| compound | space group | functional | share of the crystal's semilocal gap that the face keeps [%] |
|---|---|---|---|
| Mg6ZnAlSbTe7 | Pmn21 | derived from a search for surface states (r2SCAN+rVV10) | 92 |